Calculations on Ag<sub>Rh</sub> in primitive tetragonal YRh<sub>4</sub>B<sub>4</sub> (6.25% Ag substitution) with SG4 yield an electronic density of states near the Fermi level (within about 0.4 eV) of 0.392 states/eV per atom.
Calculations on Y<sub>Sr</sub> (9-fold site) in Sr<sub>2</sub>CuFeO<sub>3</sub>S (P4/nmm) (25% Y substitution) with r²SCAN+rVV10 yield an electronic density of states near the Fermi level (within about 0.4 eV) of 0.177 states/eV per atom, a spin polarisation in the vicinity of the Fermi level of -69.60 %, a M<sub>tot</sub> per cell of 8.628 μ_B and a maximum local spin moment of 3.592 μ_B.
With PBEsol, we obtain for Co3Cu2 (Cm) an electronic density of states near the Fermi level (within about 0.4 eV) of 1.019 states/eV per atom, a spin polarisation in the vicinity of the Fermi level of -61.45 % and a maximum local spin moment of 1.613 μ_B.
Calculations on PtAu<sub>5</sub>Cu<sub>6</sub> (Immm) with r2SCAN yield an electronic density of states near the Fermi level (within about 0.4 eV) of 0.254 states/eV per atom.
With r2SCAN, we obtain for ScHfZr6 (P-6m2) an electronic density of states near the Fermi level (within about 0.4 eV) of 0.852 states/eV per atom.
Calculations on CoNiSi (Pnma) with LDA yield an electronic density of states near the Fermi level (within about 0.4 eV) of 0.786 states/eV per atom.
Calculations on V<sub>Sr</sub><sup>0</sup> (site 4 of 4) in Sr<sub>7</sub>In<sub>3</sub>O<sub>2</sub> (P2/m) (periodic cell with 24 atoms) with LDA yield an electronic density of states near the Fermi level (within about 0.4 eV) of 0.534 states/eV per atom.
With r2SCAN, we obtain for Sr<sub>5</sub>Au<sub>4</sub>Ge (P4/mmm) an electronic density of states near the Fermi level (within about 0.4 eV) of 0.546 states/eV per atom.
Calculations on η-Ta<sub>2</sub>N<sub>3</sub> (Pnma) with r2SCAN (remark: doubtful: the cell's symmetry or starting geometry may have kept it from a lower structure) yield an electronic density of states near the Fermi level (within about 0.4 eV) of 0.270 states/eV per atom.
With optB86b-vdW, we obtain for Te<sub>Se</sub> in Co<sub>2</sub>AuSe<sub>4</sub> (I4<sub>1</sub>/amd) (substitution level 1/16) an electronic density of states near the Fermi level (within about 0.4 eV) of 0.450 states/eV per atom.
With r2SCAN, we obtain for a neutral Ga-on-Pd antisite in RuPdGa2 (Fm-3m) (32-atom cell) an electronic density of states near the Fermi level (within about 0.4 eV) of 0.464 states/eV per atom.
Calculations on a neutral Ga vacancy in CuGaAl (P4/nmm) (24-atom cell) with MGGAC yield an electronic density of states near the Fermi level (within about 0.4 eV) of 0.321 states/eV per atom.